HSE06 hybrid DFT run on ordered Mg0.5Zn0.5In (space group R-3m) finished: bulk modulus = 47 GPa
MACE-MPA-0 (machine-learned potential) run on BaNa2SiS3Se (space group P1) finished: bulk modulus = 27 GPa
r2SCAN meta-GGA run on SbNO (space group Cc) finished: bulk modulus = 22 GPa
DFT-LDA run on TiMnCoGa (space group F-43m) finished: bulk modulus = 223 GPa
r2SCAN meta-GGA run on Si3Sb4 (space group P-43m) finished: bulk modulus = 47 GPa
HSE06 hybrid DFT run on Ti2WAl2 (space group C2/m) finished: bulk modulus = 146 GPa
r2SCAN meta-GGA run on AgGa4AlSe8 (space group P-42m), on the lattice of AgIn4AlSe8 finished: bulk modulus = 22 GPa
MACE-MPA-0 (machine-learned potential) run on Ce2MnIr4As3 (space group P-4m2) (remark: not the ground state) finished: bulk modulus = 164 GPa
HSE06 hybrid DFT run on Mg2ZrNi4Ge (space group P4/mmm) finished: bulk modulus = 129 GPa
r2SCAN meta-GGA run on Hf2NbMo3 (space group R-3m) finished: bulk modulus = 191 GPa
DFT (PBEsol) run on Ge4SSe2Te (space group P4/mmm) finished: bulk modulus = 64 GPa
SevenNet-0 (machine-learned potential) run on Pt7LiCu4 (space group Pmm2) finished: bulk modulus = 162 GPa
r2SCAN meta-GGA run on neptunium trichloride (space group P6_3/m) finished: bulk modulus = 39 GPa
r2SCAN meta-GGA run on Pt3Ag5 (space group P4/mmm) finished: bulk modulus = 147 GPa
DFT (PBEsol) run on Ba5Mg (space group C2/m) finished: bulk modulus = 10 GPa
SevenNet-l3i5 (machine-learned potential) run on Li4RhO4 (space group I4/m) finished: bulk modulus = 55 GPa